Simulation summary

Formula & Symmetry & Method & Width of the middle 80% of the filled Cu d states [eV] \\
\hline
MgCuSn & F-43m & DFT (r2SCAN) & 1.19 \\